First-principles data

## MoSeO4 in P2/m, No. 10
DFT (LDA) results
atomic volume: 11.3 Å^3/atom

## intermetallic WMo5 in P2/m, No. 10, uniaxially strained by -1.5% along [100]
EAM (force field) results
atomic volume: 15.6 Å^3/atom